Computed values

PdNiGeSi in Pmm2, no. 25 by PBE → atomic volume 14.2 Å³/atom